Calculated properties

According to revTPSS, ceria (CeO2) in Fm-3m (-4.5% biaxial strain in the (110) plane, other dimensions held) has an elastic strain energy of 83.58 meV/atom and a mean in-plane stress (negative in compression) of -24.01 GPa.

At the vdW-DF-cx level, Ge2As2Te5 in P-3m1 (-2.25% uniaxial strain along [11-20], other dimensions held) shows an elastic strain energy of 4.624 meV/atom and a uniaxial tensile stress (negative in compression) of -2.480 GPa.

According to r²SCAN+D3(BJ), rhombohedral CsBrF2 in No. 166 ((0001) biaxial strain, ε = -0.75%) has an elastic strain energy of 0.572 meV/atom and a mean in-plane stress (negative in compression) of -0.283 GPa.

At the r2SCAN level, Ba3Ti2S6 in I4/mmm (-0.5% biaxial strain in the (001) plane) (remark: doubtful) shows an elastic strain energy of 0.509 meV/atom and a mean in-plane stress (negative in compression) of -0.690 GPa.

According to SevenNet-0 (machine-learned potential), orthorhombic Sr2MnO3 in No. 71 (-1% uniaxial deformation along [010]) has an elastic strain energy of 0.601 meV/atom and a uniaxial tensile stress (negative in compression) of -1.239 GPa.

At the MS0 level, rhombohedral GaAlSb2 in No. 160 (under biaxial strain of +2.4% in the (0001) plane, other dimensions fixed) shows an elastic strain energy of 13.77 meV/atom and a mean in-plane stress (negative in compression) of 2.884 GPa.

According to r2SCAN, Cs4TlCl5 in I4 (+2.4% uniaxial strain along [100]) has an elastic strain energy of 1.377 meV/atom and a uniaxial tensile stress (negative in compression) of 0.450 GPa.

According to PET-OMAD-S (machine-learned potential), orthorhombic Si2N2O in No. 36 ((001) biaxial strain, ε = +4.5%) has an elastic strain energy of 52.81 meV/atom and a mean in-plane stress (negative in compression) of 15.38 GPa.

At the PET-OMAD-S (machine-learned potential) level, orthorhombic In4AlPAs4 in No. 44 (+2% uniaxial deformation along [100]) shows an elastic strain energy of 2.419 meV/atom and a uniaxial tensile stress (negative in compression) of 1.444 GPa.

According to r2SCAN, trigonal Cd6Zn2SSe7 in No. 156 ((0001) biaxial strain, ε = +4.5%) has an elastic strain energy of 28.35 meV/atom and a mean in-plane stress (negative in compression) of 3.579 GPa.

At the r2SCAN level, GaAl3N3P in Cm (-3% biaxial strain in the (010) plane) shows an elastic strain energy of 22.10 meV/atom and a mean in-plane stress (negative in compression) of -9.206 GPa.

According to r2SCAN, Cu2HgZrSe2Te2 in Fmm2 (-1% biaxial strain in the (100) plane) has an elastic strain energy of 1.364 meV/atom and a mean in-plane stress (negative in compression) of -0.798 GPa.

According to r2SCAN, monoclinic Cd2Sn2AsSb3 in No. 5 (+3% uniaxial deformation along [100]) has an elastic strain energy of 4.262 meV/atom and a uniaxial tensile stress (negative in compression) of 1.402 GPa.

At the r²SCAN+D3(BJ) level, 3R-WS2 (-0.8% uniaxial deformation along [1-100]) shows an elastic strain energy of 0.879 meV/atom and a uniaxial tensile stress (negative in compression) of -1.968 GPa.

According to LDA, CdI2-type HfSe2 ((0001) biaxial strain, ε = -2.4%) has an elastic strain energy of 12.14 meV/atom and a mean in-plane stress (negative in compression) of -3.387 GPa.

According to HSE06, Ta3AlC2 in P63/mmc (+1.5% uniaxial strain along [0001]) has an elastic strain energy of 3.279 meV/atom and a uniaxial tensile stress (negative in compression) of 5.425 GPa.